According to DFT-LDA, perovskite BaTiO3 (stress-free, space group R3m, pseudocubic axes a ≤ b ≤ c) (remark: not checked against measurements; the cell is polar, so this may be a frozen ferroelectric's response) has an ionic polarization calculated from formal charges of 17.7 μC/cm².
According to r2SCAN+rVV10, a superlattice of alternating rutile TiO2 and SnO2 layers in the (100) orientation (alternating slabs of 3 and 3 cation planes, no applied stress, P2, directions indexed on the ideal rutile cell) (remark: not checked against measurements; the cell is polar, so this may be a frozen ferroelectric's response; undoped rutile TiO2 comes out much too soft) has an ionic polarization calculated from formal charges of 14.5 μC/cm².
According to DFT-LDA, TiO2 (anatase, 8 f.u.) with Ti partially replaced by 1 Y and 1 V (lowest arrangement found, stress-free, space group Cmm2, the ideal anatase cell's axes a ≤ b) (remark: not checked against measurements; functionals give different space groups; the cell is polar, so this may be a frozen ferroelectric's response; includes local shifts around the defects) has an ionic polarization calculated from formal charges of 8.4 μC/cm².
At the r2SCAN+rVV10 level, a superlattice of alternating rutile TiO2 and ZrO2 layers in the (110) orientation (1 and 1 cation planes in turn, stress-free, space group Pc, the ideal rutile cell's axes a ≤ b) (remark: not checked against measurements; the cell is polar, so this may be a frozen ferroelectric's response; undoped rutile TiO2 comes out much too soft) shows an ionic polarization calculated from formal charges of 18.5 μC/cm².
According to r2SCAN+rVV10, perovskite SrTiO3 with 2 Nd for Sr and 1 Sr vacancy in 4 formula units (lowest arrangement found, stress-free, space group Cm, pseudocubic axes a ≤ b ≤ c) (remark: not checked against measurements; the cell is polar, so this may be a frozen ferroelectric's response; omits the quantum motion that keeps real SrTiO3 non-polar; includes local shifts around the defects) has an ionic polarization calculated from formal charges of 7.9 μC/cm².
According to r2SCAN+rVV10, an anatase TiO2 supercell of 24 formula units with 2 Ti replaced by La and 1 O vacancy (minimum-energy arrangement among those tried, cell and ions relaxed to zero stress, Pmm2, a ≤ b along the undistorted anatase axes) (remark: not checked against measurements; the anatase cell is partly reconstructed; an anion lies between two sites, so this means little; the cell is polar, so this may be a frozen ferroelectric's response; its symmetry isn't settled; includes local shifts around the defects) has an ionic polarization calculated from formal charges of 25.0 μC/cm².
According to DFT-LDA, a perovskite SrTiO3/LaAlO3 (111) superlattice (period of 3 + 1 cation planes, relaxed to zero stress, space group P1, axes apc ≤ bpc ≤ cpc) (remark: not checked against measurements; the cell is polar, so this may be a frozen ferroelectric's response; omits the quantum motion that keeps real SrTiO3 non-polar) has an ionic polarization calculated from formal charges of 3.9 μC/cm².
According to DFT (PBEsol), Sn-doped rutile TiO2 (1 Sn replacing Ti in 8 formula units) (commensurately strained (110) film on IrO2, P1 structure, indexed on the ideal rutile cell with a ≤ b) (remark: not checked against measurements; the cell is polar, so this may be a frozen ferroelectric's response; undoped rutile TiO2 comes out much too soft; includes local shifts around the defects) has an ionic polarization calculated from formal charges of 17.5 μC/cm².